Calculated properties

At$_{2}$BrCl$_{5}$ (Cm, No. 8) / rVV10 / electron effective mass 0.85 m0
In$_{3}$Se$_{2}$S$_{2}$ (R3m, No. 160), P$_{\mathrm{S}}$ center (site 1 of 2), 1 out of 8 / DFT-LDA / DOS near E$_{F}$ (about ±0.4 eV) 0.252 states/eV per atom
AuCo$_{2}$Sc$_{4}$, (0001)-oriented film, roughly 14 angstroms thick, using the ordered phase's crystallographic axes, outermost scandium atoms replaced by titanium / MS1 (remark: doubtful) / work function Φ 3.03 eV
Nb$_{9}$Ta (101) (P4/mmm, No. 123), 9.6 Å slab / r²SCAN+D3(BJ) / specific surface energy 2.99 J m-2
In2GaP2Sb (I-4m2), (100) surface, 4.2 Å film / DFT (PBEsol) / specific surface energy 0.48 J m-2
Mg$_{2}$GeSe$_{4}$ (Fd$\bar{3}$m, No. 227) / DFT (PBEsol) / cell volume per atom 22.8 Å3/atom
BiSnIn (110) (F$\bar{4}$3m, No. 216), 12.9 Å slab / DFT (r2SCAN) / work function Φ 4.24 eV
Co$_{3}$CrMg$_{2}$S$_{8}$ (R$\bar{3}$m, No. 166), neutral S$_{\mathrm{Mg}}$ center, 28-atom host supercell / DFT (r2SCAN) (remark: not the ground state) / mean radial shift ⟨Δr⟩ of the defect's first neighbours (negative if inward) 0.093 Å / largest atomic shift in the host crystal 0.116 Å
ZnSnSe$_{2}$ (Pmmn, No. 59), neutral O$_{\mathrm{i}}$ center, 32-atom host supercell / vdW-DF-C09 / net magnetic moment of the simulation cell (spin only) 0.001 μB / largest local spin magnetic moment μ$_{spin}$ 0.000 μB
Sc$_{2}$TeSe (P6$_{3}$/mmc, No. 194), Cl$_{\mathrm{Te}}$ center, 1 out of 8 / DFT (PBEsol) / substitution energy E$_{sub}$ 0.29 eV
orthogersdorffite (NiAsS) / DFT (PBEsol) / Debye temperature Θ$_{D}$ from the average sound velocity 442.5 K
ZrNb3Fe4P4 (Pm) / MACE-MPA-0 (machine-learned potential) / G$_{H}$ 122.3 GPa / VRH-averaged elastic modulus E 317.2 GPa / largest normal-mode wavenumber at the simulation cell's Brillouin-zone center 408.7 cm-1 / mixing enthalpy with respect to Pnma ZrFeP and Pnma NbFeP 7.099 meV atom⁻¹ / polycrystalline Poisson's ratio ν (Hill average) 0.296 / longitudinal acoustic velocity (polycrystalline average) 7.473 km s⁻¹